{"formula": "the first intermediate in the aqueous cleavage of the W-O bond of WO2(OH)-OWO2OH (a cluster model of WO3) by HF", "case": "2 further explicit waters, etchant at 1 mol/L, a path on which the metal first binds the new group; at this point: with the bond whole and a new group other than water on the metal", "xc": "ωB97M-V/SMD//B3LYP-D4", "Wiberg bond index (WBI) for the W-O bond to the departing group": 0.67, "intrinsic atomic orbital (IAO) charge on the W center [e]": 2.10, "leaving O atom charge (IAO) [e]": -0.81, "WBI(W–F, new bond)": 0.61}
{"formula": "third transition state (TS3) on the pathway in which HF2⁻ attacks WO2(OH)-OWO2OH (a cluster representing WO3) in water and cleaves its W–O bond", "case": "1 further explicit water, etchant at 1 mol/L, a path on which the metal first binds the new group; at this point: W-O breaks", "xc": "ωB97M-V/SMD//B3LYP-D4", "Wiberg bond index (WBI) for the W-O bond to the departing group": 0.03, "intrinsic atomic orbital (IAO) charge on the W center [e]": 2.17, "leaving O atom charge (IAO) [e]": -0.75}
{"formula": "second intermediate of W-O bond breaking in the aqueous etching of WO3 by HBr (modeled with the WO2(OH)-OWO2OH cluster)", "case": "3 further explicit waters, etchant at 1 mol/L, its parts already together, a path on which the metal first binds the new group; at this point: with the bond whole and a new group other than water on the metal", "xc": "ωB97M-V/SMD//B3LYP-D4", "Wiberg bond index (WBI) for the W-O bond to the departing group": 0.25, "intrinsic atomic orbital (IAO) charge on the W center [e]": 1.92, "leaving O atom charge (IAO) [e]": -0.83, "WBI(W–Br, new bond)": 0.61}